* pristine Mo(110), bis(acetylacetonato)dioxomolybdenum adsorbed on a full inhibitor layer of aniline (bound by aniline → C6H6N* + ½ H2; 2.6 per nm²), less one molecule per cell,, 1.54 nm² cell, gas at 10 Pa: transition-state theory on optB88-vdW//r2SCAN+rVV10 (remark: not checked against measurements; with estimated vibrations) log10 θ_mol,eq (fractional, non-reactive) at 250 °C 0.0